Calculated properties

| crystal | symmetry | functional | result |
|---|---|---|---|
| LaMnInS3 | Pnma | r2SCAN | nearest neighbours (Mn–S) 2.36 Å; nearest neighbours (In–S) 2.86 Å; nearest neighbours (La–S) 2.90 Å |
| Ag2InSbSe4 | I-4m2 | r2SCAN | nearest neighbours (In–Se) 2.80 Å; nearest neighbours (Ag–Se) 2.83 Å; nearest neighbours (Sb–Se) 2.83 Å |
| AgCuInF6 | C2/c | r2SCAN | nearest neighbours (Cu–F) 1.93 Å; nearest neighbours (In–F) 2.05 Å; nearest neighbours (Ag–F) 2.34 Å |
| Pd6CuAs | I4/mmm | r2SCAN | nearest neighbours (Pd–As) 2.57 Å; nearest neighbours (Pd–Cu) 2.57 Å; nearest neighbours (Pd–Pd) 2.78 Å |
| K3Ce2HoS6 | C2/m | r2SCAN+rVV10 | nearest neighbours (Ho–S) 2.76 Å; nearest neighbours (Ce–S) 2.86 Å; nearest neighbours (K–S) 3.17 Å |
| Zr2NiRh | Amm2 | r2SCAN | nearest neighbours (Zr–Ni) 2.71 Å; nearest neighbours (Zr–Rh) 2.72 Å |
| C12H8Cl2N2O4S | P-1 | r2SCAN+rVV10 | nearest neighbours (H–N) 1.02 Å; nearest neighbours (C–H) 1.08 Å; nearest neighbours (O–N) 1.22 Å; nearest neighbours (C–C) 1.38 Å; nearest neighbours (O–S) 1.43 Å; nearest neighbours (C–Cl) 1.73 Å |
| Yb3Cu3(TeO3)4Cl6 | P2/c | r2SCAN+rVV10 | nearest neighbours (Te–O) 1.88 Å; nearest neighbours (Cu–O) 1.97 Å; nearest neighbours (Cu–Cl) 2.18 Å; nearest neighbours (Yb–O) 2.21 Å |